Simulation summary

With r2SCAN, we obtain for cubic HfAg$_3$F$_8$ (space group Pm-3m) a colour CIELAB (L*) of 32, a colour CIELAB (a*) of -1, a colour CIELAB (b*) of -6 and a colour CIELAB (C*) of 6. Calculations on monoclinic Au$_2$PdSr$_4$ (space group Cm) with r2SCAN yield a nearest neighbours (Pd–Au) of 2.93 Å, a nearest neighbours (Au–Au) of 3.03 Å, a nearest neighbours (Sr–Pd) of 3.08 Å and a nearest neighbours (Sr–Au) of 3.19 Å.